Computed values

Task: estimate the PBE+D3(BJ) result for a sheet of VPtSSe3 [Pm] (2 layers).
Answer: electronic DOS in a window of about ±0.2 eV centered on the Fermi energy 0.376 states/eV per atom, degree of spin polarisation around E$_F$ 60.41 % and maximum site-projected spin moment 1.068 Bohr magnetons

Task: estimate the AM05 result for the CrFeTe$_2$ (010) surface [Imm2] (film thickness 17.1 Å).
Answer: electronic DOS in a window of about ±0.2 eV centered on the Fermi energy 0.793 states/eV per atom, degree of spin polarisation around E$_F$ -14.70 % and maximum site-projected spin moment 4.137 Bohr magnetons

Task: estimate the vdW-DF-C09 result for the ordered Ta$_{0.8}$Nb$_{0.2}$C (100) surface [C2/m] (film thickness 9.1 Å).
Answer: electronic DOS in a window of about ±0.2 eV centered on the Fermi energy 0.292 states/eV per atom

Q: What does PBE+rVV10L give for the ScTaGa$_2$As$_2$ (110) surface [F222] (film thickness 4.4 Å)?
A: The electronic DOS in a window of about ±0.2 eV centered on the Fermi energy is 0.449 states/eV per atom.

Task: estimate the DFT (PBE) result for the (001) surface of Ni3Al4 [C2/m] (4.6 Å film).
Answer: electronic DOS in a window of about ±0.2 eV centered on the Fermi energy 0.589 states/eV per atom

Q: What does DFT-LDA give for the (10-11) surface of hcp Re [P63/mmc] (10.5 Å film)?
A: The electronic DOS in a window of about ±0.2 eV centered on the Fermi energy is 0.968 states/eV per atom.

Task: estimate the DFT (PBEsol) result for the CoB (001) surface [Pnma] (film thickness 3.9 Å).
Answer: electronic DOS in a window of about ±0.2 eV centered on the Fermi energy 1.164 states/eV per atom

Q: What does DFT-LDA give for ordered NbAs$_{0.5}$P$_{0.5}$ [Imm2] (remark: doubtful)?
A: The electronic DOS in a window of about ±0.2 eV centered on the Fermi energy is 0.175 states/eV per atom and the mean carrier speed at the Fermi energy is 3.100 10⁵ m/s.